[LAK on r²SCAN geometries] low-density amorphous structure of InGaZnO4 at 4.75 grams per cubic centimetre, Zn atom (bonded to 4 O; 3.58 Å from the defect) (the higher in coupling of 2 such) at interstitial H (charge -1; as H on metal; nearest metals Ga at 1.7 Å, In at 2.0 Å, In at 2.4 Å, In at 3.2 Å and Ga at 3.4 Å) (remark: such values missed their lab check; a learned potential made the glass; usually not the lowest form at this charge): ⁶⁷Zn quadrupolar coupling constant C_Q = 23.8 MHz